DFT results

a (101)-oriented α-BaHf(PO4)2 surface (terminated by O over O and 2 O) was studied in r²SCAN, where its filled surface states above valence top equals 0.80 eV and its tensile surface stress averaged over directions equals 2.0 N/m.